{"compound": "OH-terminated α-cristobalite SiO₂(101) with 4.9 single Si-OH groups per nm²", "system": "band of the O-H stretch of hydrogen-bonded OH bonded to Si (the higher in wavenumber of 2 such; one mode per cell) at the reacting site after the step Al-O-H* + Hf(NMe2)4 → Al-O-Hf(NMe2)3* + HNMe2 (earlier: AlMe3 monomer binds at O-H and loses Me as CH4, then H2O replaces the grafted group's Me with OH, releasing CH4 (twice)), cell area 1.6 nm²", "method": "r2SCAN+rVV10", "remark": "the product may have lower forms", "bond length averaged over the stretching bonds [Å]": 0.994, "Cartesian force constant of the bonded pair projected onto the bond axis [eV/Å²]": 35.3, "H-bond contact distance between H and O [Å]": 1.67}